According to MACE-MPA-0 (machine-learned potential), PtCo [C2/m, no. 12] has a bulk elastic modulus of 236 GPa.